First-principles data

Calculations on the reaction Pb (adatom) + Si (top layer) → Pb (top layer) + Si (adatom) (incorporation of an adatom) on bare Si(001)-(2×1) surface, biaxial strain −3.0% (2.22 nm² cell) with r2SCAN+rVV10 yield an average Pb-surface bond length for an adsorbed Pb atom of 2.85 angstrom and an average Pb–host bond length for Pb in the top layer of 2.76 angstrom.